Task: estimate the r²SCAN+rVV10 result for LaRhTe (F-43m).
Answer: electrons per atom (filled shells, Te 5s) 1.6, band centre from the valence band top (filled shells, Te 5s) -11.74 eV, electrons per atom (filled shells, Te 5p) 4.3 and band centre from the valence band top (filled shells, Te 5p) -3.67 eV